According to DFT-LDA, a 5-layer stack of WS2 in AbA BcB CbC BcB AbA stacking (site order: bottom to top, uppercase = anion) (remark: not checked against measurements) has a mean electrostatic potential at layer 2's atoms minus layer 1's (from the bottom) of -66.2 mV, a mean electrostatic potential at layer 3's atoms minus layer 2's (from the bottom) of -1.0 mV, a mean electrostatic potential at layer 4's atoms minus layer 3's (from the bottom) of 1.0 mV and a mean electrostatic potential at layer 5's atoms minus layer 4's (from the bottom) of 66.2 mV. According to HSE06 on r2SCAN+rVV10 geometries, a 5-layer stack of MoS2 in AbA CaC BcB CbC BaB stacking (site order: bottom to top, uppercase = anion) (remark: not checked against measurements) has a mean electrostatic potential at layer 2's atoms minus layer 1's (from the bottom) of 57.1 mV, a mean electrostatic potential at layer 3's atoms minus layer 2's (from the bottom) of 50.8 mV, a mean electrostatic potential at layer 4's atoms minus layer 3's (from the bottom) of -0.2 mV and a mean electrostatic potential at layer 5's atoms minus layer 4's (from the bottom) of -56.0 mV. At the DFT-LDA level, a 4-layer stack of H-MoTe2 in AbA CaC AcA CaC stacking (sites lettered from the bottom, anions in capitals) (remark: not checked against measurements) shows a mean electrostatic potential at layer 2's atoms minus layer 1's (from the bottom) of 77.3 mV, a mean electrostatic potential at layer 3's atoms minus layer 2's (from the bottom) of 2.9 mV and a mean electrostatic potential at layer 4's atoms minus layer 3's (from the bottom) of -13.1 mV. At the DFT-LDA level, a 3-layer stack of InSe in AbbA BccB CbbC stacking (site order: bottom to top, uppercase = anion) (remark: not checked against measurements) shows a mean electrostatic potential at layer 2's atoms minus layer 1's (from the bottom) of -0.2 mV and a mean electrostatic potential at layer 3's atoms minus layer 2's (from the bottom) of -15.7 mV. At the optB86b-vdW level, a 5-layer stack of BN in Ab Bc Ca Ac Ca stacking (site order: bottom to top, uppercase = anion) (remark: not checked against measurements) shows a mean electrostatic potential at layer 2's atoms minus layer 1's (from the bottom) of 163.1 mV, a mean electrostatic potential at layer 3's atoms minus layer 2's (from the bottom) of 145.3 mV, a mean electrostatic potential at layer 4's atoms minus layer 3's (from the bottom) of 3.7 mV and a mean electrostatic potential at layer 5's atoms minus layer 4's (from the bottom) of -23.8 mV. According to optB86b-vdW, WSe2 (4 ML, layer sequence AbA BcB CbC AcA) (site order: bottom to top, uppercase = anion) (remark: not checked against measurements) has a mean electrostatic potential at layer 2's atoms minus layer 1's (from the bottom) of -40.2 mV, a mean electrostatic potential at layer 3's atoms minus layer 2's (from the bottom) of 0.0 mV and a mean electrostatic potential at layer 4's atoms minus layer 3's (from the bottom) of 40.2 mV. According to r2SCAN+rVV10, a 3-layer stack of MoSi2N4 in AbBcBbA BaAcAaB AbBcBbA stacking (site order: bottom to top, uppercase = anion) (remark: not checked against measurements) has a mean electrostatic potential at layer 2's atoms minus layer 1's (from the bottom) of 6.3 mV, an electron transfer upward from layer 1 to layer 2 of 0.00 ×10¹² cm⁻², a mean electrostatic potential at layer 3's atoms minus layer 2's (from the bottom) of -6.3 mV and an electron transfer upward from layer 2 to layer 3 of 0.00 ×10¹² cm⁻². At the rev-vdW-DF2 with spin-orbit coupling level, MoSe2 (4 ML, layer sequence AbA BcB CbC AcA) (site order: bottom to top, uppercase = anion) (remark: not checked against measurements) shows a mean electrostatic potential at layer 2's atoms minus layer 1's (from the bottom) of -43.0 mV, a mean electrostatic potential at layer 3's atoms minus layer 2's (from the bottom) of 0.0 mV and a mean electrostatic potential at layer 4's atoms minus layer 3's (from the bottom) of 43.0 mV. At the rev-vdW-DF2 with spin-orbit coupling level, a 5-layer stack of GaS in AbbA BccB CaaC AbbA BccB stacking (sites lettered from the bottom, anions in capitals) (remark: not checked against measurements) shows a mean electrostatic potential at layer 2's atoms minus layer 1's (from the bottom) of -9.8 mV, a mean electrostatic potential at layer 3's atoms minus layer 2's (from the bottom) of -16.1 mV, a mean electrostatic potential at layer 4's atoms minus layer 3's (from the bottom) of -15.9 mV and a mean electrostatic potential at layer 5's atoms minus layer 4's (from the bottom) of -22.6 mV.